Computed values

At the r2SCAN+rVV10 level, tetragonal RbPtBi intermetallic (I4/mmm) shows a shear modulus of 7 GPa and a modulus of elasticity of 20 GPa.

According to DFT-r2SCAN, tetragonal TiCu2Ga7 intermetallic (I4/mmm) has a shear modulus of 36 GPa and a modulus of elasticity of 96 GPa.

According to r2SCAN+U, orthorhombic strontium vanadium oxide (SrV10O15) (Cmce) has a shear modulus of 85 GPa and a modulus of elasticity of 219 GPa.

According to DFT-r2SCAN, orthorhombic iron gallium boride (Fe4GaB4) (Immm) has a shear modulus of 129 GPa and a modulus of elasticity of 326 GPa.

At the DFT-r2SCAN level, tetragonal Zn2Pt2ScBa3O3 (P4/nmm) shows a shear modulus of 25 GPa and a modulus of elasticity of 61 GPa.

According to DFT-r2SCAN, stannite-type SnHgCu2Te4 has a shear modulus of 21 GPa and a modulus of elasticity of 54 GPa.

At the DFT-r2SCAN level, cubic niobium cobalt silicide (NbCoSi) (F-43m) shows a shear modulus of 118 GPa and a modulus of elasticity of 297 GPa.

At the r2SCAN+rVV10 level, rhombohedral rubidium strontium chloride (RbSrCl3) (R-3) shows a shear modulus of 5 GPa and a modulus of elasticity of 14 GPa.

According to DFT-r2SCAN, WSeS (P-6m2) has a shear modulus of 30 GPa and a modulus of elasticity of 72 GPa.

At the DFT-PBEsol level, triclinic HgPt6Ni2BaSi8 (P1) shows a shear modulus of 53 GPa and a modulus of elasticity of 141 GPa.

At the r2SCAN+rVV10 level, Sr4AsTe2Br (I4/mmm) shows a shear modulus of 22 GPa and a modulus of elasticity of 54 GPa.

According to r2SCAN+rVV10, monoclinic silver rhodium selenide (AgRh2Se4) (C2/m) has a shear modulus of 32 GPa and a modulus of elasticity of 88 GPa.